First-principles data

ScInAl2N4 in #156; r²SCAN; static k value 10.6
2H-AlP; r2SCAN+D3(BJ); static k value 9.5 [experimental value: AlP (F-43m): static permittivity 9.8 (300 K)]
orthorhombic tridymite (SiO2) in #20, +2.4% biaxial strain in the (001) plane; GGA-PBE; static k value 3.9 [experimental value: unstrained SiO2 (amorphous, fused quartz): static permittivity 3.9 (at 1 MHz)]
tetragonal ZrO2; GGA-PBEsol; static k value 51.0 [experimental value: static permittivity 26 (tetragonal, ceramic, 298 K, at 100 kHz)]
double perovskite Sr2AlTaO6 in Fm-3m; GGA-PBE; static k value 26.9 [experimental value: static permittivity 12]
Li2TaNbO6 in #146, at 6 GPa; GGA-PBEsol; static k value 36.6
MgZnF4 in Cmmm, +3% shear strain between [010] and [001]; GGA-PBE; static k value 6.6
NaMgAs in P4/nmm; GGA-PBEsol (remark: doubtful); static k value 17.8
ordered Cs0.5Na0.5Cl in #166, +3% biaxial strain in the (0001) plane; GGA-PBE; static k value 8.8
Cu2GaInO4 in #164; GGA-PBEsol (remark: doubtful); static k value 10.1
zinc-blende AlAs in F-43m, -2% uniaxial strain along [111]; GGA-PBE; static k value 11.5 [experimental value: unstrained AlAs (zincblende, F-43m): static permittivity 10]
wurtzite AlSb; GGA-PBEsol (remark: doubtful); static k value 13.0 [experimental value: AlSb (zincblende, F-43m): static permittivity 11]
tetragonal PbTiO3 in #99; GGA-PBE; static k value 32.9 [experimental value: static permittivity 200 (tetragonal perovskite, 298 K)]
PbF2 in Fm-3m, at 2.5 GPa; GGA-PBEsol; static k value 21.4 [experimental value: PbF2 (cubic, Fm-3m) at ambient pressure: static permittivity 29.3]
ordered Mg0.5Zn0.5Se in #160; GGA-PBEsol; static k value 8.9
LiGaS2 in #164, -3% biaxial strain in the (0001) plane; GGA-PBEsol; static k value 18.7
rocksalt KF, -2% uniaxial strain along [001]; GGA-PBEsol; static k value 5.9 [experimental value: unstrained KF (Fm-3m): static permittivity 5.514 (300 K)]
antifluorite Na2Te, +2.4% uniaxial strain along [111], other dimensions held; PW91; static k value 8.1
B3As2Sb in #156; GGA-PBEsol; static k value 10.8
fluorite CaF2, +2.25% shear strain between [001] and [110]; r²SCAN; static k value 7.2 [experimental value: unstrained CaF2 (fluorite, Fm-3m): static permittivity 6.81]
SrClI in F-43m; GGA-PBEsol; static k value 10.8
Rb2Ni3S4 in Fmmm, -1.5% uniaxial strain along [010]; GGA-PBEsol (remark: doubtful); static k value 10.1
cubic HfO2, at 12 GPa; GGA-PBEsol; static k value 28.6 [experimental value: HfO2 (Fm-3m) at ambient pressure: static permittivity 22 (single crystal, 298 K, stabilized with 15% yttria)]
Sr2GaTaO6 in I4/m; GGA-PBEsol; static k value 27.1 [experimental value: Sr2GaTaO6 (complex perovskite): static permittivity 27 (at microwave frequency)]
SnGeSi2O8 in Immm; GGA-PBEsol; static k value 14.2
6H-ZnS, -1.5% uniaxial strain along [0001]; GGA-PBE; static k value 9.2 [experimental value: unstrained ZnS (zincblende, F-43m): static permittivity 8.1]
A-type La2O3; GGA-PBE; static k value 30.6 [experimental value: static permittivity 30 (hexagonal)]
ordered In0.5Al1.5O3 in #146, -1% biaxial strain in the (0001) plane; GGA-PBEsol; static k value 11.3
TiO2 in P21/c, on the lattice of HfO2; GGA-PBEsol (remark: doubtful: a control may not isolate what it is meant to, or may not be quite as described); static k value 23.5 [experimental value: unstrained TiO2 (rutile, P42/mnm): static permittivity 100 (298 K)]
HfZrO4 in I-4m2, +1.5% shear strain between [110] and [001]; r²SCAN; static k value 13.9 [experimental value: Hf0.5Zr0.5O2 (alloy, mixed orthorhombic/tetragonal): static permittivity 61 (298 K, 10 nm ALD film, oxygen-deficient (0.1 s ozone dose), 1 kHz, zero bias, small-signal capacitance)]
WSeTe in #186, -2.25% biaxial strain in the (0001) plane; r2SCAN+D3(BJ)-ATM; static k value 13.6
AlBN2 in #115, -1% biaxial strain in the (100) plane; GGA-PBE; static k value 10.4